Calculated properties

## SrFeIrO₅ (#2)
r2SCAN+U results
energy above hull: 33 meV/atom
density: 6.59 g/cm³
formation energy with spin-orbit coupling: -1.811 eV/atom